Simulation summary

DD-RSH-CAM run on GaAl7N8 (Cm), Sr on Ga's site, an ordered alloy (remark: a lower state may be missing; this method missed its lab check on levels) finished: zero phonon line (electron capture at charge 0) = 3.97 eV, relaxation energy (electron capture at charge 0) = 0.87 eV, mean phonon energy (electron capture at charge 0) = 72 meV, lower bound on the Huang Rhys factor (electron capture at charge 0) = 12.1, classical barrier to nonradiative capture (electron capture at charge 0) = 2.75 eV, emission peak if radiative (electron capture at charge 0) = 3.10 eV
PBEsol run on single B adatom on clean GaN(10-10) (remark: not checked against measurements; the adatom is metastable, as it's lower once it enters or rearranges the surface) finished: adsorption energy from the free atom (negative if bound) = -5.010 eV
ωB97M-V//ωB97X-D3(BJ) run on bimolecular oxidative-addition reaction between CoH(PF3)3(g) and SiH4(g) producing CoH2(SiH3)(PF3)3(g) (remark: this method missed its lab check on transition metals' reaction enthalpies) finished: reaction enthalpy at 298 K = -116.7 kJ/mol, Gibbs energy of reaction at 100 °C and 1 bar = -58.6 kJ/mol, Gibbs energy of reaction at 200 °C and 1 bar = -43.0 kJ/mol, Gibbs energy of reaction at 300 °C and 1 bar = -27.5 kJ/mol, Gibbs energy of reaction at 400 °C and 1 bar = -12.2 kJ/mol
r²SCAN on HSE06 geometries run on bixbyite In2O3 (Ia-3), P on O's site, charge +2, spin 1/2, about C1 symmetry, nucleus: In with 5 O at 2.09 to 2.22 Å and 1 P at 2.64 Å, 2.64 Å from the atom with the most spin (remark: this charge is never the stable one; the isotropic part lacks core polarization) finished: isotropic ¹¹⁵In hyperfine coupling a = 17.2 MHz, axial ¹¹⁵In hyperfine coupling b (A∥ = a + 2b) = 12.2 MHz
r2SCAN run on Zr-doped Σ11 (332)[1-10] symmetric tilt grain boundary in fcc Cu, Γ = 1/1.20 atoms/nm² (remark: not checked against measurements) finished: free-surface segregation energy from a substitutional site in bulk Cu (negative if bound) (solute at its most stable site on either fracture surface) = -0.52 eV
HISS run on CdTe, Ru dopant on a Cd site, net magnetization 3 μB (q = +1), 4 μB (q = 0), metastable geometry for q = +1 (remark: a lower electronic state was found; one charge would lose its carrier to a band; this method missed its lab check) finished: transition level above valence band (+1/0) = -0.03 eV, transition level below conduction band (+1/0) = 1.87 eV
r2SCAN run on Ru diffusion along the Σ5 (210)[001] symmetric tilt grain boundary in fcc Rh (remark: this method missed its lab check; not relaxed in its magnetic state) finished: activation energy in the easiest direction minus the bulk's = -1.76 eV, activation energy in the easiest direction minus the bulk's, plus the segregation energy = -1.82 eV
r2SCAN run on TaC (Fm-3m), Sc migration by the vacancy mechanism, on Ta's site, paired with a vacancy of Ta finished: Bader charge of Sc (at the transition state) = 1.72 e, magnetic moment of Sc (at the transition state) = 0 μB, relaxation volume (at the transition state) = 7.8 Å³, shortest Sc-C distance (at the transition state) = 2.23 Å
HSE06 run on ordered Hf0.5Zr0.5O2 (Pc, no. 7), Ag dopant on a Hf site, total magnetic moment 1 μB for q = 0 and 0 μB for q = -1 (remark: from an extrapolated curve; such barriers missed their lab check, and real ones can be far lower) finished: classical capture barrier from the configuration-coordinate curves (electron capture at charge 0) = 1.66 eV
HSE06 ΔSCF on r²SCAN+rVV10 geometries run on amorphous InGaZnO4 with 6.9 OH per nm², surface O atom (bonded to H and Ga, and to Ti of the adsorbate; donating an H bond to O; 1.4 Å below the adsorbate-free surface's top heavy atom) beside the adsorbed product of the step O-Ti(OiPr)3* + H2O → O-Ti(OH)(OiPr)2* + iPrOH (earlier: Ti(OiPr)4 binds at O-H and loses OiPr as iPrOH), coverage 0.86 per nm² (remark: its lab check passed, but had no case like this; one small patch, and a learned potential made the glass; the surface is metastable, as it has a lower form; the product may have lower forms) finished: core-level O 1s binding energy (from the vacuum level of the adsorbate-free surface, calibrated to one measured line) = 536.22 eV, core-level O 1s binding-energy shift (relative to the substrate's own line) = 1.68 eV
r²SCAN+rVV10 run on Pca2₁ ZrO2 with 3.12% Y on cation sites and 1.56% H on anion sites, zero stress, single Zr31YO63H SQS, lowest-energy unconstrained switching path found, 32 f.u. reversed (remark: not checked against measurements; its saddle is one of uniform reversal) finished: switching barrier = 38.4 meV per formula unit
rev-vdW-DF2 on r²SCAN+rVV10 geometries run on one hydrogen atom on free-standing monolayer hexagonal BN with a 21.8° tilt boundary made of pentagons and heptagons, with B–B bonds, the two faces of the relaxed defect are inequivalent, one labelled upper (remark: barely checked against measurements) finished: binding energy (at its deepest site, against the free atom, positive if bound) = 1.55 eV, energy relative to ½ H2 (at its deepest site) = 0.87 eV, energy relative to an adatom on the pristine sheet (at its deepest site) = -1.48 eV
harmonic transition-state theory on r²SCAN+rVV10//rev-vdW-DF2 run on SiH3CH3(ads) → SiH2CH3(ads) + H(ads) on MoSi2(112) (tetragonal, Si termination, Br precoverage 6.5 nm⁻²), simulation cell of 1.24 nm² in the surface plane (remark: the same calculation in rev-vdW-DF2 missed its lab check on clean surfaces' barriers; the layer has a lower arrangement that the search missed; the surface itself rearranges; the layer rearranges into a higher form than its reference, and a lower one may exist) finished: log10 of the reaction probability per collision from the gas (300 °C, if the layer doesn't block it) = -11.3
HSE06 run on alpha-quartz SiO2 (P3221, no. 154), Zr–Zr defect pair (Zr_Si–Zr_Si), net magnetization 0 μB (q = 0), 1 μB (q = -1), metastable geometry for q = -1 (remark: the same atoms are lower as another defect; the pair isn't bound at some charges) finished: mass-weighted displacement ΔQ between the charge states (0/-1) = 6.68 amu^½ Å, largest displacement of an atom between the charge states (0/-1) = 0.63 Å
DD-PBE0 run on H_i in a-SnO2 (remark: a learned potential made the glass; not checked against measurements) finished: standard deviation over sites of the transition level (+1/-1, counting only the hydride at -1) = 0.28 eV
r²SCAN+rVV10 run on P at the coincidence interface of Ir(111) with two sheets of graphene, 1 solute per 0.83 nm², 13:16 surface-cell coincidence, twist 13.9°, graphene strain -0.5% and -0.5% (remark: the same calculation in r2SCAN missed its lab check; an idealized interface, with no sites tried inside the graphene) finished: Rice-Wang change in the work of separation per solute atom (negative if embrittling) (solute on the graphene fracture surface) = 4.46 eV, change in the work of separation per area (solute on the graphene fracture surface) = 0.86 J/m²
r2SCAN run on in-plane Ru diffusion at the Ir(111)/TiN(111) coincidence interface (Ti-terminated TiN), 16:13 surface unit cells, twist angle 13.9°, in-plane strain in TiN of 0.8% and 0.8% (remark: this method missed its lab check; an idealized interface; metastable, as the host can rebuild around the defect) finished: energy of the pair of substitutional Ru and a vacancy on Ir sites above the most stable state of Ru there = 1.17 eV
LDA on r²SCAN+rVV10 geometries run on 6-cation-layer rutile (P42/mnm) TiO2(110) slab in vacuum, (2×1) surface supercell, unpassivated, 1 Ta_Ti + 1 N_O per 38 Å², dopants in the top cation layer (remark: not checked against measurements) finished: solution energy (taking up monoclinic TaON and giving off rutile TiO2) = 0.251 eV per Ta, change on doping in the vacuum-level step (face near the dopants minus far face) = -0.25 eV
PBE0-D3(BJ)/SMD//B3LYP-D4 run on HF–HCl mixed-etchant cleavage of the Si-O bond of Si(OH)2F-OH in aqueous solution, microsolvated by 3 additional H2O, c(preassociated etchant) = 1 mol/L, associative path (remark: this method missed its lab check) finished: Gibbs energy barrier at 25 °C (largest rise from the reactants or any minimum reached first) = 46.4 kJ/mol, log10 of the Eyring rate per bond in s⁻¹ (25 °C, 1 mol/L of preassociated etchant) = 4.7
DD-PBE0 on HSE06 geometries run on MgO, Ga–N defect pair (Ga_Mg–N_O), charge +1, spin 1/2, about C2v symmetry, nucleus: Ga with 1 N at 1.99 Å and 5 O at 2.02 to 2.06 Å, part of the defect, 1.99 Å from the atom with the most spin finished: quadrupole coupling eQVzz/h of ⁶⁹Ga = -23.6 MHz, net spin on the atom (in its Voronoi cell) = -0.006 electrons
r²SCAN ΔSCF on r²SCAN+rVV10 geometries run on (2×1)-reconstructed Ge(100) surface with one Ge–OH and one Ge–H per dimer, all Ge–OH on the same side of the row, Zr atom (in C6H18N3Zr; bonded to 3 N, and to O of the surface) of the adsorbed product of the step O-H* + Zr(NMe2)4 → O-Zr(NMe2)3* + HNMe2, adsorbed at an areal density of 0.78/nm² (remark: its lab check passed, but had no case like this; its calibration, in a metal, may not carry over; the product may have lower forms; less sure for a transition metal in a compound) finished: core-level Zr 3d5/2 binding energy (from the vacuum level of the adsorbate-free surface, calibrated to one measured line) = 185.08 eV
HSE06 on r²SCAN+rVV10 geometries run on O-deficient monoclinic ZrO2 (P21/c) with 3.12% of O sites vacant and uncompensated, in its most stable orientation for a coherent match to the (001) plane of the polar polymorph under +2% biaxial strain, Zr32O62 supercell (remark: not checked against measurements) finished: energy relative to the polar Pca21 film = -92.7 meV per formula unit
r²SCAN on HSE06 geometries run on wurtzite AlN (P63mc), Pt on Al's site, charge -1, spin 1, about Cs symmetry, nucleus: Al with 4 N at 1.85 to 1.91 Å, 3.03 Å from the atom with the most spin (remark: the isotropic part lacks core polarization) finished: isotropic ²⁷Al hyperfine coupling a = -4.48 MHz, axial ²⁷Al hyperfine coupling b (A∥ = a + 2b) = 0.51 MHz
PBEsol run on wurtzite Al0.75Sc0.25N doped with Hf (6.25% of cation sites), charge-compensated by cation vacancies (2.08% of cation sites), (0001) thin film, in-plane biaxial strain 0%, one Al32Sc12Hf3N48 quasirandom supercell, homogeneous ferroelectric switching along the path through the planar h-BN-like configuration (remark: the same calculation in r2SCAN+rVV10 missed its lab check; real films switch at far lower fields) finished: intrinsic coercive field from the path's steepest slope (forward) = 16.7 MV/cm, intrinsic coercive field from the path's steepest slope (backward) = 16.2 MV/cm
HSE06 run on N_O in amorphous In-Ga-Zn-O (In:Ga:Zn = 3:1:1), site mean (remark: a learned potential made the glass; not checked against measurements, and a related check on crystals missed; a single hole may be bound too weakly) finished: effective correlation energy U = -0.09 eV
r²SCAN+rVV10 run on chlorine-passivated α-Al2O3(0001), 5.1 terminal Cl + 5.1 bridging OH per nm², surface O atom (bonded to 3 Al, and to Zr of the adsorbate; 2.4 Å below the adsorbate-free surface's top heavy atom) beside the adsorbed product of the step O-H* + Zr(NMe2)4 → O-Zr(NMe2)3* + HNMe2, adsorbed at an areal density of 0.73/nm² (remark: the product may have lower forms) finished: shortest bond length O-Al = 1.76 Å, longest bond length O-Al = 2.27 Å, bond length O-Zr (to the adsorbate) = 2.48 Å
r2SCAN run on Mo (Im-3m, no. 229), (100) cleavage through a layer of substitutional Be on Mo sites, Be coverage 2.52 atoms nm⁻² or 1 per 4 primitive 1×1 cells, no net cell charge, cleavage through a 1.58 Å interlayer gap (remark: this method missed its lab check; r2SCAN probably overstates the clean faces' magnetism) finished: change in the relaxed work of separation per Be atom (its segregation energy from the crystal to the new surface, negative if it embrittles) = -1.53 eV, relative change in the relaxed work of separation (from the pure crystal's) = -9.1 %
HISS run on an O vacancy near the interface of monoclinic HfO2(001) on amorphous SiO2, 2.5 Å into the monoclinic HfO2 from interface 1 (remark: one site in one model; the same calculation in HSE06 missed its lab check) finished: transition level above valence band of monoclinic HfO2 (+2/0) = 4.13 eV, transition level above valence band of monoclinic HfO2 (0/-1) = 5.83 eV, transition level above valence band of monoclinic HfO2 (-1/-2) = 6.29 eV
PBEsol on rescaled r²SCAN geometries run on TiO2 (P42/mnm, no. 136), cleavage along the (101) plane, rutile structure, cleaved between atomic layers 0.97 Å apart, both surfaces O-terminated (remark: not checked against measurements; may depend on the slab's thickness) finished: relaxed work of separation (both faces together, in the 1×1 cell) = 2.31 J/m²
r²SCAN+rVV10 run on Si0.5Ge0.5(001)-2×1 (clean), band of the Si-H stretch of SiH bonded to two Ge and Si (one mode per cell) at the reacting site after the step GeH4(g) → GeH3* + H* (at the two atoms of one dimer (bare Si and bare Si)), lateral cell size 2.5 nm² (remark: not checked against measurements; the product may have lower forms) finished: infrared intensity (per cell, field normal to the surface) = 15 km/mol
HSE06 run on interstitial H near the HfO2/InAs(001) interface, the InAs being In-terminated, 7.1 Å into the InAs from interface 2, the lower cation-terminated (001) face of InAs against HfO2, bonded to 1 As at charge +1, bonded to 1 In at charge -1 (remark: one site in one model; one charge is only metastable; its depth differs with its charge; this method missed its lab check; includes rebonding) finished: mass-weighted displacement ΔQ between the charge states (0/-1) = 10.1 amu^½ Å
PBEsol with a finer k-mesh on r²SCAN+rVV10 geometries run on short-circuited Au(111)/wurtzite Ga0.67Sc0.33N(0001)/Au(111) capacitor, monodomain ferroelectric 8 cation layers thick, fcc Au strained to be commensurate with it, less abundant cation ordered into zigzag chains, sharp interfaces (remark: the same calculation in HSE06 missed its lab check) finished: electron barrier (interface that the polarization points away from) = 1.97 eV, electron barrier (interface that the polarization points toward) = 1.47 eV, hole barrier (interface that the polarization points away from) = 1.04 eV, hole barrier (interface that the polarization points toward) = 1.55 eV